Computed values

At the transition-state theory on RPBE level, an isolated Cu adatom on two pseudomorphic Ru layers grown on Cu(111) (remark: not checked against measurements; the adatom is partly embedded, or the surface buckles under it; probably depends on the cell's size; the added element's arrangement is assumed; the prefactor is assumed, and may be tenfold off) shows a rate per path of hopping in the easiest direction (25 °C) of 0.019 s⁻¹, a rate per path of hopping in the easiest direction (100 °C) of 19 s⁻¹, a rate per path of hopping in the easiest direction (250 °C) of 58000 s⁻¹ and a rate per path of hopping in the easiest direction (400 °C) of 5.2e+06 s⁻¹. According to transition-state theory on r2SCAN+rVV10, Pt/TiN(100) (single adatom, bare surface) (remark: this method missed its lab check on barriers; the program warned about an electronic state) has a rate per path of hopping in the easiest direction (25 °C) of 2.1e+10 s⁻¹ and a rate per path of hopping in the easiest direction (100 °C) of 4.7e+10 s⁻¹.